Simulation summary

We ran DD-RSH-CAM with spin-orbit coupling on YbGaAlSe2S2 (P4) and found that its calculated difference between the lowest direct and fundamental band gaps (E_dir − E_g) in DD-RSH-CAM is 0.08 eV.